r2SCAN+U predicts that AcMnTeO6 (Cc) has a magnetic moment per atom of 0.4 μB/atom.

r2SCAN meta-GGA predicts that Y3CoB7 (Cmcm) has a magnetic moment per atom of 0.0 μB/atom.